DFT results

| crystal | space group | system | functional | remark | result |
|---|---|---|---|---|---|
| Fe₃CoPdNi | Amm2 | - | PBE | - | density of states within about 0.4 eV of the Fermi level 0.923 states/eV per atom; spin polarisation near the Fermi level -55.33 %; largest spin moment on one atom 2.854 μB |
| Hf3TiN4 | Pmm2 | neutral N vacancy (next to 5 Hf and 1 Ti), 32-atom cell | PBE | - | density of states within about 0.4 eV of the Fermi level 0.337 states/eV per atom |
| Be₂Li | Fd3̄m | neutral lithium-on-beryllium antisite defect (Li_Be), 48-atom cell | PBE+D4 | - | density of states within about 0.4 eV of the Fermi level 0.267 states/eV per atom |
| Sc2PCl3 | P4/mmm | Hf substituting for Sc, 1 in 8 | PBEsol | - | density of states within about 0.4 eV of the Fermi level 0.268 states/eV per atom |
| PtNiSi₂ | Pmn2₁ | iron substituting for nickel (Fe_Ni), 12.5% Fe | PBE | - | density of states within about 0.4 eV of the Fermi level 0.296 states/eV per atom |
| NiPdGeSi | Pm | - | r²SCAN | - | density of states within about 0.4 eV of the Fermi level 0.278 states/eV per atom |
| WSi₃C₄ | P3m1 | - | SCAN | - | density of states within about 0.4 eV of the Fermi level 0.179 states/eV per atom |
| δ-molybdenum mononitride | P6₃mc | titanium substituting for molybdenum (Ti_Mo) (site 1 of 2), 1 in 16 | r²SCAN | doubtful: the cells may differ in a second way, such as a distortion that only some of them made, so their differences needn't come from the stated change | density of states within about 0.4 eV of the Fermi level 0.379 states/eV per atom |
| HfZr2N3 | P-3m1 | - | r²SCAN | - | density of states within about 0.4 eV of the Fermi level 0.316 states/eV per atom |
| TaTi₅C₄Si₂ | P3m1 | - | RPBE | - | density of states within about 0.4 eV of the Fermi level 0.307 states/eV per atom |
| B2 ZrRu | - | - | BLYP | - | density of states within about 0.4 eV of the Fermi level 0.409 states/eV per atom |
| BaGa₅ | P6/mmm | - | r²SCAN | - | density of states within about 0.4 eV of the Fermi level 0.415 states/eV per atom |